First-principles data

cesium nickel indium chloride CsNiInCl₆ [P312]
functional: r2SCAN+U+rVV10
volume: 30.5 Å³/atom